{"formula": "Cs3Cu2Br5", "sg": "P21/m", "xc": "r²SCAN+rVV10", "net spin moment [μB/atom]": 0.0}
{"formula": "BaC₂N₂", "sg": "R3̄m", "xc": "DFT (r2SCAN)", "net spin moment [μB/atom]": 0.0}
{"formula": "O₆SSc₂", "sg": "P4̄", "xc": "DFT (r2SCAN)", "net spin moment [μB/atom]": 0.0}
{"formula": "AlCoGe", "sg": "Pnma", "xc": "DFT (r2SCAN)", "net spin moment [μB/atom]": 0.0}